DFT results

AlFe3Ta2 [P63/mmc] was studied in r2SCAN, where its Re εr at 633 nm wavelength equals -2.4 and its dielectric loss factor ε″ at 633 nm wavelength equals 26. Within r2SCAN, KIn3Cr2O14H6 [R-3m] is found to have a main component Vzz of the EFG tensor at H of 3.89 ×10²¹ V/m², a quadrupole asymmetry parameter for hydrogen of 0.08, a H quadrupolar coupling magnitude of 0.269 MHz and a frequency of the uppermost H NQR line of 0.207 MHz. Within r²SCAN+rVV10, HgAgBrF2 [P21/m] is found to have a 4d orbital population per Ag atom (occupied states) of 9.9, an occupied Ag 4d band centre relative to the VBM of -1.20 eV, a 5d orbital population per Hg atom (occupied states) of 9.9, an occupied Hg 5d band centre relative to the VBM of -5.79 eV, a 4p orbital population per Br atom (occupied states) of 5.4 and an occupied Br 4p band centre relative to the VBM of -2.91 eV. CeTl2P2S7 [P21/c] was studied in r²SCAN+rVV10, where its m*_DOS (electrons) equals 7.0 m₀, its Nc at 300 K equals 4.7e+20 cm^-3, its energy difference from the first conduction band to the next with the same spin equals 0.00 eV, its energy of the opposite-spin conduction band minimum above the CBM equals 0.39 eV, its mdh* equals 15 m₀ and its effective density of states in the valence band at 300 K equals 1.5e+21 cm^-3. Within r2SCAN, GaCo2La2C [Immm] is found to have a density of states at the Fermi level of 0.54 per eV per atom. PtGe2 [P-1] was studied in r2SCAN, where its nearest-neighbour spacing d(Ge–Ge) equals 2.46 Å and its nearest-neighbour bond length d(Pt–Ge) equals 2.53 Å. Within r²SCAN+U, UK5Br8 [I-4] is found to have an energy above the ground-state hull of 29 meV per atom and a calculated density of 3.91 g/cm^3. TiLaSrO4 [Aem2] was studied in r²SCAN+U shifted to the HSE06 gap, where its n∞ equals 2.26, its high-frequency dielectric constant equals 5.10, its refractive index at 589 nm equals 2.19, its static electronic birefringence equals 0.238, its birefringence at 589 nm equals 0.926 and its direct absorption onset at α = 1 μm⁻¹ equals 1.86 eV. The 237Np Mössbauer spectrum of Rb3Np3SnSe8 [P2/m] was studied in r²SCAN+rVV10, where its mean isomer shift δ with respect to NpAl2 equals 14 mm/s. Within r2SCAN, Zn2AuCa2 [C2/m] is found to have an absorptive part of the interband relative permittivity at 3 eV of 5.5 and an absorptive part of the interband relative permittivity at 5 eV of 4.0. Sc5TiCu6 [Immm] was studied in r2SCAN, where its mean net atomic charge of Sc from Bader analysis equals 1.49 e, its mean net atomic charge of Ti from Bader analysis equals 1.29 e and its mean net atomic charge of Cu from Bader analysis equals -1.46 e. FeCuICl3 [P1] was studied in r²SCAN+U+rVV10 shifted to the HSE06 gap, where its n∞ equals 2.22, its high-frequency dielectric constant equals 4.92, its refractive index at 589 nm equals 3.44, its static electronic birefringence equals 0.230, its birefringence at 589 nm equals 1.015 and its direct absorption onset at α = 1 μm⁻¹ equals 2.09 eV.